Computed values

Within r2SCAN+rVV10, C30H28S2 (P-1, No. 2) is found to have an effective mass of electrons at an angle of 6° to the crystallographic b axis of 3.6 mₑ and an electron eff. mass (8° off the (100) normal) of 15 mₑ. ordered BaTe0.25Se0.5S0.25 (Imma, No. 74) was studied in r2SCAN+rVV10, where its m_e* along a equals 0.42 mₑ, its electron effective mass along b equals 0.42 mₑ and its electron effective mass along the c axis equals 0.52 mₑ. LiPtCl4 (C2/c, No. 15) was studied in r2SCAN+rVV10, where its electron effective mass along b equals 9.7 mₑ, its electron effective mass along a direction 18° from [001] equals 20 mₑ and its electron eff. mass (18° off the (100) normal) equals 40 mₑ. Within r2SCAN meta-GGA, Cs2Ca(CO3)2 (R-3m, No. 166) is found to have an in-plane electron effective mass m*_ab of 0.87 mₑ and an electron effective mass along the c axis of 2.5 mₑ. LaY2N3 (C2/m, No. 12) was studied in r2SCAN meta-GGA, where its conduction-band effective mass along the [101] axis equals 0.22 mₑ, its electron effective mass along b equals 0.23 mₑ and its conduction-band effective mass along the [10−1] axis equals 0.31 mₑ. Cs2NpSe2Br2 (I4/mmm) was studied in r2SCAN+rVV10, where its in-plane electron effective mass m*_ab equals 6.4 mₑ. CaV2O4 (C2221, No. 20) was studied in r2SCAN+U, where its electron effective mass along the c axis equals 6.6 mₑ. SrPbTeO6 (P-31c) was studied in r2SCAN meta-GGA, where its in-plane electron effective mass m*_ab equals 0.40 mₑ and its electron effective mass along the c axis equals 0.67 mₑ.